DFT results

Sc2O3 [R3m, rhombohedral], external pressure of 4 GPa by rigid-ion Morse (force field) -> enthalpy relative to the R-3c structure 171.7 meV/atom